Computed values

We ran r2SCAN meta-GGA on In_Ge (site 1 of 3) in rhodium germanide (RhGe4) [P3121] (1 in 24) and found that its DOS near E_F (about ±0.4 eV) is 0.246 states/eV per atom.
When Ca_Al^{×} in Ca-Mg-Al compound CaMg8Al4 [C2/m] (26-atom cell) is calculated with r2SCAN-L, the DOS near E_F (about ±0.4 eV) is 0.414 states/eV per atom.
When C_i^{×} in Fe-Ni-Ga compound Fe4NiGa2 [R-3m] (28-atom cell) is calculated with HSE06 hybrid DFT, the DOS near E_F (about ±0.4 eV) is 0.317 states/eV per atom, the spin polarisation of the electronic states near the Fermi level is -24.87 % and the maximum local spin moment is 3.033 μ_B.
We ran HSE06 hybrid DFT on uranium iron silicide (UFeSi) [Pnma] and found that its DOS near E_F (about ±0.4 eV) is 0.929 states/eV per atom.